Sn2P2O7 in P-1
functional: r²SCAN+rVV10
bulk modulus: 18 GPa

MnMoNb6 in No. 139
functional: r2SCAN meta-GGA
bulk modulus: 163 GPa